Simulation summary

DFT-r2SCAN run on Y2RhIr3Ge4 in P-4m2 finished: DOS at the Fermi level = 0.47 per eV per atom
DFT-r2SCAN run on SnCuPd in I4mm, No. 107 finished: DOS at the Fermi level = 0.28 per eV per atom
DFT-r2SCAN run on YZrCu in C2/m finished: DOS at the Fermi level = 1.00 per eV per atom
DFT-r2SCAN run on BaPd5Sn3 in Cmcm finished: DOS at the Fermi level = 0.40 per eV per atom
DFT-r2SCAN run on Zr4SiAs in P4/mcc finished: DOS at the Fermi level = 0.33 per eV per atom
DFT-r2SCAN run on TbZn12 in I4/mmm finished: DOS at the Fermi level = 0.18 per eV per atom
DFT-r2SCAN run on In2ZnMg in P4/mmm, No. 123 finished: DOS at the Fermi level = 0.34 per eV per atom
r²SCAN+rVV10 run on Bi3Ca in Cmcm, No. 63 finished: DOS at the Fermi level = 0.56 per eV per atom
DFT-r2SCAN run on In2Au8Mg in C2/m, No. 12 finished: DOS at the Fermi level = 0.25 per eV per atom
DFT-r2SCAN run on Sr2Al7Si in P-4m2 finished: DOS at the Fermi level = 0.24 per eV per atom
DFT-r2SCAN run on AlCuPdZr in F-43m, No. 216 finished: DOS at the Fermi level = 0.36 per eV per atom
DFT-r2SCAN run on Rh2YGeSi in I4mm, No. 107 finished: DOS at the Fermi level = 0.47 per eV per atom